Simulation summary

formula; space group; case; method; peak figure of merit with electrons at 600 K for the lattice scaled from 300 K
HfH2S; R3m; -; derived from AMSET without the carriers' screening of phonons (r²SCAN's bands fitted to HSE06's, with spin-orbit coupling), and from the phonons' Boltzmann equation (r²SCAN+rVV10); 0.128
double perovskite Ba2ZnWO6; -; -; derived from AMSET without the carriers' screening of phonons (r²SCAN's bands fitted to HSE06's, with spin-orbit coupling), and from the phonons' Boltzmann equation (r²SCAN+U); 0.0875
K2Sb4S7; C2/c; -; derived from AMSET without the carriers' screening of phonons (r²SCAN's bands fitted to HSE06's, with spin-orbit coupling), and from the phonons' Boltzmann equation (r²SCAN+rVV10); 0.543
CuMg2InSe4; I-42m; temperature: 300; derived from AMSET without the carriers' screening of phonons (r²SCAN's bands fitted to HSE06's, with spin-orbit coupling), and from the phonons' Boltzmann equation (r²SCAN+rVV10); 0.094
Ba3AlP3; Cmce; -; derived from AMSET without the carriers' screening of phonons (r²SCAN's bands fitted to HSE06's, with spin-orbit coupling), and from the phonons' Boltzmann equation (r²SCAN); 0.19
BaSi2-type BaGe2; -; -; derived from AMSET without the carriers' screening of phonons (r²SCAN's bands fitted to HSE06's, with spin-orbit coupling), and from the phonons' Boltzmann equation (r²SCAN+rVV10); 0.791
ordered MgGe0.5Si0.5N2; Pmn21; -; derived from AMSET without the carriers' screening of phonons (r²SCAN's bands fitted to HSE06's, with spin-orbit coupling), and from the phonons' Boltzmann equation (r²SCAN); 0.0057
Cu2InBS4; I-4; -; derived from AMSET without the carriers' screening of phonons (r²SCAN's bands fitted to HSE06's, with spin-orbit coupling), and from the phonons' Boltzmann equation (r²SCAN); 0.15
Cd3Se2S; Cmc21; -; derived from AMSET without the carriers' screening of phonons (r²SCAN's bands fitted to HSE06's, with spin-orbit coupling), and from the phonons' Boltzmann equation (r²SCAN+rVV10); 0.114
Sn3S4; C2/m; -; derived from AMSET without the carriers' screening of phonons (r²SCAN's bands fitted to HSE06's, with spin-orbit coupling), and from the phonons' Boltzmann equation (r²SCAN+rVV10); 0.433
ordered Cd0.2Zn0.8Se0.8S0.2; Imm2; -; derived from AMSET without the carriers' screening of phonons (r²SCAN's bands fitted to HSE06's, with spin-orbit coupling), and from the phonons' Boltzmann equation (r²SCAN); 0.055
Ag2InGaS4; I-4; -; derived from AMSET without the carriers' screening of phonons (r²SCAN's bands fitted to HSE06's, with spin-orbit coupling), and from the phonons' Boltzmann equation (r²SCAN); 0.474